H-terminated Si(100)-(2×1), one H per surface dimer atom, reaction Si-H* + TiI4 → Si-TiI3* + HI, 1.18 nm² supercell, gas pressure 10 Pa by transition-state theory on optB88-vdW//r2SCAN+rVV10 (remark: r2SCAN+rVV10 missed its lab check on sticking probabilities; with estimated vibrations) -> log10 of the site-normalised net rate (s⁻¹) at 150 °C, parallel reactions not considered -14.6, log10 of the site-normalised net rate (s⁻¹) at 250 °C, parallel reactions not considered -12.0, log10 of the site-normalised net rate (s⁻¹) at 350 °C, parallel reactions not considered -10.3, log10 of the site-normalised net rate (s⁻¹) at 450 °C, parallel reactions not considered -9.0
monoclinic InGaZnO₄ (P2/m, monoclinic), Ga self-interstitial (Gaᵢ), Ga and Zn ordered in rows, charge +2, spin 1/2, about Cs symmetry, nucleus: Ga with 5 O at 1.86 to 2.03 Å, 4.85 Å from the atom with the most spin by HSE (remark: this charge is never the stable one; the isotropic part lacks core polarization) -> A_iso(⁶⁹Ga) 44.6 MHz, Ga-69 dipolar hyperfine constant A_dip (A∥ = A_iso + 2A_dip) 1.06 MHz
4H-SiC (P63mc), Cl on C's site next to a vacancy of Si, 4H polytype, charge +2, spin 3/2, on the hexagonal site of Si and the quasi-cubic site of C, about Cs symmetry by DD-PBE0 on HSE06 geometries (remark: a state with opposed spins is lower; the ground state is unsure) -> total spin population on the C atoms 2.75 electrons, total spin population on the Cl atoms 0.06 electrons, total spin population on the Si atoms 0.18 electrons
GaAs (F-43m) with Be on 3.7% of the Ga sites (8.1×10²⁰ cm⁻³), periodic array of neutral dopants, at the undoped r2SCAN lattice, no spin-orbit coupling by HSE06 on r2SCAN geometries (remark: not checked against measurements) -> number of free holes contributed by each dopant atom 1, theoretical host bandgap before doping 1.318 eV
Ga₂O₃ in the amorphous state, O atom (bonded to 3 Ga; 3.11 Å from the defect) at interstitial H (charge +1; as a hydroxyl; nearest metals Ga at 2.4 Å, Ga at 2.5 Å, Ga at 2.6 Å, Ga at 2.6 Å and Ga at 2.7 Å) by HSE06 on r2SCAN geometries (remark: such values missed their lab check; a learned potential made the glass) -> ¹⁷O quadrupolar coupling constant C_Q 7.06 MHz
Au5 cluster adsorbed on the clean (-111) surface of monoclinic HfO₂, adsorbed without reacting with the surface by GGA-PBEsol (remark: the same calculation in r2SCAN+rVV10 missed its lab check; rests on an intact structure that is metastable against reacting with the surface) -> energy of the heaped or upright form less the flat-lying form -0.08 eV
gaseous Cu(acac)(N2), name: (acetylacetonato)(dinitrogen)copper by r2SCAN-D4//ωB97X-D3(BJ) (remark: not checked against measurements; the ion is at best metastable) -> adiabatic electron affinity (AEA) -0.04 eV, anion vertical detachment energy 0.55 eV
a-InGaO (In:Ga = 3:1), O atom (bonded to 2 In and 2 Ga at 2.04 to 2.22 Å), melt-quench model no. 1, without defects by HSE06 on r2SCAN geometries (remark: such values missed their lab check; a learned potential made the glass) -> ¹⁷O quadrupolar coupling constant C_Q 1.61 MHz
a single Cu adatom on two layers of pseudomorphic Nb on Mo(110) by transition-state theory on r2SCAN+rVV10 (remark: not checked against measurements; the added element's arrangement is assumed) -> hopping rate per path in the easiest direction at 25 °C 9.1e+07 s⁻¹, hopping rate per path in the easiest direction at 100 °C 6.1e+08 s⁻¹, hopping rate per path in the easiest direction at 250 °C 5.3e+09 s⁻¹, hopping rate per path in the easiest direction at 400 °C 1.8e+10 s⁻¹
amorphous In-Ga-Zn-O (In:Ga:Zn = 1:3:2), O atom (bonded to 1 In, 1 Ga and 1 Zn; to 1 In, 1 Ga and 2 Zn without the defect; 2.53 Å from the defect) at an O vacancy holding one H (charge +1; as H on metal; the missing O was bonded to 2 In, 1 Ga and 1 Zn; nearest metals In at 2.1 Å, In at 2.2 Å, Ga at 2.2 Å, Zn at 2.6 Å and Zn at 3.6 Å) by LAK on r2SCAN geometries (remark: such values missed their lab check; a learned potential made the glass) -> ¹⁷O quadrupolar coupling constant C_Q 3.95 MHz
Ru (0001), bare, reaction HfCl4 → HfCl3* + Cl* at a full inhibitor layer of butanethiol (bound by BuSH → C4H9S* + ½ H2; 5.7 per nm²), less one molecule per cell,, 1.57 nm² supercell, gas pressure 10 Pa by transition-state theory on r2SCAN+rVV10 (remark: not checked against measurements; from a constrained structure, not a true saddle; the product can fall back, so it assumes a further step that takes 1 s; the top may be a constrained point on the way into the layer; with estimated vibrations) -> log10 of the site-normalised net rate (s⁻¹) at 150 °C, parallel reactions not considered -4.2, log10 of the site-normalised net rate (s⁻¹) at 250 °C, parallel reactions not considered -3.8, log10 of the site-normalised net rate (s⁻¹) at 350 °C, parallel reactions not considered -4.9
(101) surface of α-cristobalite SiO₂ with 4.9 Q³ silanols per nm², reaction O-SiHCl2* + H → O-SiHCl* + HCl (ligand's removal by a hydrogen atom; following O-H* + SiHCl3 → O-SiHCl2* + HCl; the grafted Si is bonded to one O of the surface), in-plane supercell area of 1.63 nm² by r2SCAN+rVV10 (remark: not checked against measurements) -> reaction energy from separated reactants to separated products 0.34 eV, reaction energy ΔEr before product desorption, referenced to the separated reactants -0.03 eV, desorption energy of the gaseous byproduct 0.37 eV
the gas-phase reaction In(tBu)3 → InH(tBu)2 + Me2C=CH2 by r2SCAN-D4//PBE0-D3(BJ) (remark: not checked against measurements) -> enthalpy of activation, ΔH‡, at T = 298 K for one step 131.6 kJ mol⁻¹
(100)-(2×1) Si₀.₅Ge₀.₅ with one F on each dimer atom, etch step (*Si)2(*SiF)GeF + F(g) → (*Si)2GeF2 + *SiF• (F• breaking the Ge-Si dimer bond, from the Ge side), initial first coordination shell of one Ge: F at 1.74 Å and Si at 2.40, 2.41, 2.46 Å, in-plane cell area 1.22 nm² by HSE06-D3(BJ)//r2SCAN+rVV10 (remark: this method missed its lab check on barriers; a barrierless path may exist; its electronic state is in doubt; one random arrangement of the alloy; semilocal DFT tends to lower or remove radicals' barriers) -> Ea from the initial state of the path 0.17 eV, ΔETS (relative to the separated reactants) -2.36 eV, backward reaction barrier 0.62 eV
bare C54-TiSi2(001), O atom (bonded to C, and to Si and Ti of the surface) of intact adsorbed CoCp(CO)2, coverage 0.64 per nm² by PBEsol ΔSCF on r2SCAN+rVV10 geometries (remark: not checked against measurements; the thin slab distorts; the surface is metastable, as it has a lower form; at best metastable, as a reacted form is lower; a bond of the surface opens) -> core-level O 1s binding-energy shift (relative to O bonded to C in gaseous CoCp(CO)2, after adding the adsorbate-free surface's work function) -3.44 eV
gas-phase reaction AlH(CH3)2 → Al(CH3) + CH4 by transition-state theory on r2SCAN-D4//PBE0-D3(BJ) with Lindemann falloff (remark: the same calculation in ωB97M-V missed its lab check on main-group rates) -> base-10 logarithm of the reaction rate constant in s⁻¹ at 300 °C in N₂ at 100 Pa -13.2
hydrolysis of the Y–O bond in the Y₂O₃ cluster model YCl₂(H₂O)-OY(OH)₂(H₂O) by H2O in aqueous solution, 3 extra explicit H2O, pure water, hydrolysis reaction by ωB97M-V/SMD//B3LYP-D4 (remark: this method missed its lab check; the metal has fewer neighbors than in many solids, so may react far more easily than its film; the metal may hold too few waters; ωB97M-V's barriers on metals are below measured ones; forms with a further bridge, which can be much lower, were left out) -> free energy of activation ΔG_act (25 °C, max. rise from reactants or any prior minimum) 35.9 kJ mol⁻¹, log10(k_Eyring/s⁻¹) per bond at 25 °C in pure water 6.5
single Rh adatom at an A-type step on Rh(111) with Ge in every other edge site by r2SCAN+rVV10 (remark: this method missed its lab check on metal adatoms; the adatom is metastable, as it's lower once it enters or rearranges the surface; the slab's magnetism may be an artefact; the added element's arrangement is assumed) -> step-foot adsorption energy, E_ads = E(slab+atom) − E(slab) − E(atom) -5.345 eV
β-Si₃N₄(0001) with a mixed termination of 6.0 NH₂ nm⁻² and 6.0 NH nm⁻², etch step (*N)2(*NH)Si(OCH3) + H2O(g) → (*N)2Si(OCH3)(OH)···*NH2 (H2O adding across the Si-N back bond (to *NH)), simulation cell of 1.50 nm² by r2SCAN+rVV10 -> Si-O distance at the transition state (a bond that the reaction forms) 1.95 Å, N-H distance at the transition state (a bond that the reaction forms) 1.27 Å, oxygen–hydrogen separation in the transition state for the bond that breaks 1.18 Å, lower bound on the magnitude of the TS imaginary frequency 930 cm⁻¹
the gas-phase reaction HfCl2(NH2)2 → HfCl(NH2)2 + Cl by r2SCAN-D4//PBE0-D3(BJ) (remark: not checked against measurements) -> bond dissociation enthalpy, ΔH_298 515.9 kJ mol⁻¹
wurtzite Al₀.₆₇Sc₀.₃₃N(0001) thin-film capacitor with its top and bottom Al(111) electrodes shorted together, 8 cation planes thick, ordered alloy with zigzag chains of the rarer cation, fcc Al strained to fit the film, abrupt single-domain model, with 1/3 N removed and 1/3 O added for each outermost cation at its top interface by PBEsol with a finer k-mesh on r2SCAN+rVV10 geometries (remark: not checked against measurements; an electrode reconstructed) -> energy per unit area for upward polarization relative to downward 0.23 J/m²
bare W(110), MoO2Cl2 adsorbed on a full inhibitor layer of acetic acid (bound by AcOH → C2H3O2* + ½ H2; 7.4 per nm²), less one molecule per cell,, 1.48 nm² cell by rev-vdW-DF2//r2SCAN+rVV10 (remark: not checked against measurements; the inhibitors move aside, over an unknown barrier) -> molecular adsorption energy (negative if bound) -0.94 eV
C54 TiSi2(001) / CsCl-type IrAl(110) junction, bottom layer first, surface-cell ratio 5:8, at most 1.2% strain, each crystal's close-packed direction rotated by 23° relative to that of the one below, lattice parameters ordered a < b < c by r²SCAN (remark: an idealized interface) -> interlayer spacing (between the lower TiSi2 and the upper IrAl) 2.16 Å, minimum distance between Si in the bottom TiSi₂ layer and Al in the top IrAl layer 2.59 Å, minimum distance between Si in the bottom TiSi₂ layer and Ir in the top IrAl layer 2.35 Å, minimum distance between Ti in the bottom TiSi₂ layer and Al in the top IrAl layer 2.52 Å, minimum distance between Ti in the bottom TiSi₂ layer and Ir in the top IrAl layer 2.99 Å
CCHCH2CCCHC adsorbed on Ir(111) by rev-vdW-DF2 -> d_min(C–Ir), adsorbate C to surface Ir 1.99 Å, longest C–C bond in the adsorbed species 1.53 Å